First-principles data

At the r2SCAN+rVV10 level, the reaction SiHCl(g) → SiHCl* (addition to dangling bonds; the Si atom bridges the two sites) at two neighbouring top atoms (bare C and bare C) on 4H-SiC(000-1), otherwise H-terminated (in-plane supercell area 0.98 nm²) (remark: one of the step's bonds has already formed) shows a ZPE shift of the initial-state adsorption energy (before reaction) of 0.09 eV.

According to r2SCAN+rVV10, the reaction SiH3(g) + Cl* → SiH3Cl(g) (abstraction by a radical) at a surface Ge atom on Ge(001)-2x1:Cl (in-plane supercell area 2.56 nm²) (remark: an electron probably moves on adsorption; the surface has already gained unpaired spins) has a ZPE shift of the initial-state adsorption energy (before reaction) of 0.15 eV.

According to r2SCAN+rVV10, the ligand transfer F* + GeCl4 → Cl* + GeFCl3, which hands Cl to a top Al atom (originally bonded to 6 F) on α-AlF3(01-12) at its sixfold-coordinated site (1.92 nm² slab cell) has a zero-point energy change upon adsorption prior to reaction of 0.03 eV and a ZPE(separated products) − ZPE(separated reactants) of -0.01 eV.

According to r2SCAN+rVV10, the etch step HBr(g) → Br (on 1 Hf) + H (on 1 O) (HBr splitting its H-Br bond, starting over Hf and O) on amorphous-phase HfO2, θ(F) = 6.7 nm⁻² (1.19 nm² slab cell) (remark: one patch of a glass that a learned potential made; the surface is metastable, as it has a lower form) has a zero-point energy change upon adsorption prior to reaction of 0.04 eV and a zero-point contribution to the reaction energy, referenced to the separated reactants and taken to the product of 0.15 eV.

According to r2SCAN+rVV10, the etch step (*NH)2(*O)SiF + HCl(g) → (*NH)(*O)SiClF···*NH2 (HCl adding across the Si-N back bond; NH in place of two of the site's O neighbours) on α-cristobalite SiO2(101) with 4.9 single silanols per nm² (1.63 nm² cell) has a zero-point energy change upon adsorption prior to reaction of 0.06 eV and a zero-point contribution to the reaction energy, referenced to the separated reactants and taken to the product of 0.21 eV.

According to r2SCAN+rVV10, the reaction AlMe3 → AlMe2* + Me* (dissociative adsorption) on uncovered Mo(110) surface (in-plane supercell area 1.12 nm²) has a ZPE shift of the initial-state adsorption energy (before reaction) of -0.01 eV and a ΔE_ZPE of the product state, referenced to the separated reactants of -0.01 eV.

According to r2SCAN+rVV10, the reaction SiMe3(NMe2) → SiMe3* + NMe2* (dissociative adsorption) on uncovered Nb(110) surface (in-plane supercell area 1.23 nm²) has a ZPE shift of the initial-state adsorption energy (before reaction) of -0.02 eV and a ΔE_ZPE of the product state, referenced to the separated reactants of -0.07 eV.

At the r2SCAN+rVV10 level, the etch step CF4(g) → CF3 (on 1 Si and 1 Ti) + F (on 1 Ti) (CF4 breaking its C-F bond) on bare C54-TiSi2(001) (1.57 nm² slab cell) (remark: the surface is metastable, as it has a lower form) shows a zero-point energy change upon adsorption prior to reaction of 0.01 eV and a zero-point contribution to the reaction energy, referenced to the separated reactants and taken to the product of -0.05 eV.